- orthorhombic dicalcium silicide in #62, (001) face: r2SCAN meta-GGA IP 2.67 eV
- Na2Sn2Se5 in #61, (100) face: r2SCAN meta-GGA IP 5.55 eV
- LaSiTe3 in #14, (011) face: r2SCAN meta-GGA IP 5.14 eV
- Ga4TiO8 in #12, (20-1) face: r2SCAN meta-GGA IP 8.17 eV